Compound & Symmetry & Case & Functional & Remark & Result \\
\hline
single Bi adatom on a freestanding 1T-PtS$_{2}$ monolayer & - & - & dielectric-dependent range-separated hybrid r2SCAN & depends on the cell's size; such values missed their lab check & donor level (+/0) above E$_{v}$ 1.42 eV; donor level (+/0) below E$_{c}$ 1.74 eV; position of the +1/0 defect transition level relative to E$_{vac}$ -5.85 eV \\
one Hf atom on substrate-free monolayer 1H-WSe$_{2}$ with one vacant W site & - & where it lands from below & r2SCAN+rVV10 & this method missed its lab check & atom height above the monolayer mid-plane 0.00 angstrom \\
zinc-blende-type GaN alloyed with Ca and Si at cation fractions of 25% and 25%, respectively & - & stress-free, one quasi-random Ga24Ca12Si12N48 cell & DFT (r2SCAN) & not checked against measurements & energy above the wurtzite phase 82.6 meV per formula unit \\
solution-phase Si-Si bond oxidation of Si(SiH$_{3}$)F$_{2}$-SiH$_{3}$ (Si cluster model, oxidizer: Cl$_{2}$, solvent: water) & - & 3 further explicit waters, etchant at 1 mol/L, multistep oxidation & LC-ωPBE-D3(BJ)/SMD//B3LYP-D4 & this method missed its lab check & Gibbs free energy of activation ΔG‡ at 25 °C for the greatest climb from the reactants or any previously reached minimum 64.8 kJ/mol; log10 of the per-bond transition state theory rate in s⁻¹ at 25 °C in 1 M etchant 1.4 \\
zinc blende AlAs & F-43m & interstitial titanium atom & DD-RSH-CAM & - & d$_{min}$(Ti–Al), q = +2 2.66 angstrom; d$_{min}$(Ti–Al), q = +1 2.61 angstrom \\
a 6-atom Al cluster on monolayer WSe2 & - & lowest flat-lying form & r2SCAN+rVV10 & the flat form isn't level & d$_{min}$(Al-Al) in the cluster 2.55 angstrom; shortest distance to a surface Se atom 2.59 angstrom; cluster-projected net spin moment, Hirshfeld scheme 1.5 Bohr magnetons; E$_{adh}$ (vs. isolated cluster at its as-adsorbed geometry, positive if bound) 1.67 eV \\
transformation of surface-bound Mo(NH$_{2}$)I$_{4}$ into surface-bound Mo(HI)(NH)I$_{3}$ on the Mo/N-terminated (001) facet of β-phase Mo$_{2}$N & - & - & rev-vdW-DF2 & this method missed its lab check; only an estimate, as no saddle converged & forward activation barrier from the adsorbed reactant 1.72 eV \\
amorphous SiO2 with 4.1 OH per nm² & - & reaction O-H* + HfCp2Cl2 → O-Hf(C5H5)Cl2* + CpH (HfCp2Cl2 = dichlorobis(cyclopentadienyl)hafnium) at a full inhibitor layer of (dimethylamino)trimethylsilane (bound by SiMe3(NMe2) + H* → SiC3H9* + C2H7N; 2.8 per nm²), 1.45 nm² cell & ωB97M-V//r2SCAN+rVV10 & not checked against measurements; one patch of a glass that a learned potential made; the slab has a lower form & reaction energy from the separated reactants to the separated products 0.66 eV \\
a-In–Ga–Zn–O with cation ratio In:Ga:Zn = 2:2:1 & - & In atom (neighbours O at 2.10, 2.11, 2.13, 2.14 and 2.28 Å; nearest metal Zn at 3.10 Å; 3.76 Å from the defect) at interstitial H (charge +1; as a hydroxyl; nearest metals Ga at 2.3 Å, Ga at 2.5 Å, Ga at 2.6 Å, In at 2.7 Å and In at 3.5 Å) & DFT (r2SCAN) & such values missed their lab check, which had only other elements; a learned potential made the glass; includes a lasting rearrangement of the glass; the sign means little, as η is near 1 & C_Q (e²qQ/h) of ¹¹⁵In -164 MHz; quadrupolar asymmetry 0.96 \\
wurtzite MgO with 3 Be for Mg in 16 formula units & - & lowest arrangement found, stress-free, space group Pm & HSE06 on r2SCAN+rVV10 geometries & not checked against measurements; the wurtzite cell's phonons weren't tested & calculated band-gap energy 5.14 eV \\
layered hexagonal (held flat) GaN with compensating vacancies on 2.08% of the cation sites and compensating vacancies on 2.08% of the N sites & - & stress-free, Ga47N47 cell & HSE06 on r2SCAN+rVV10 geometries & this method missed its lab check & calculated band-gap energy (counting any defect levels) 1.81 eV \\
melt-quenched amorphous InGaZnO$_{4}$ (quench rate 270 K/ps) & - & O atom (bonded to 1 In, 1 Ga and 2 Zn; 3.49 Å from the defect) at interstitial H (charge -1; as a hydroxyl; nearest metals Ga at 2.5 Å, In at 2.7 Å, Zn at 3.0 Å, In at 3.4 Å and In at 3.5 Å) & DFT (r2SCAN) & such values missed their lab check; a learned potential made the glass; it may ionize in a larger cell; metals trap two of the electrons, and in HSE06 such forms are almost never as stable as charge +1; the sign means little, as η is near 1 & ¹⁷O C_Q -3.41 MHz; quadrupolar asymmetry 0.91 \\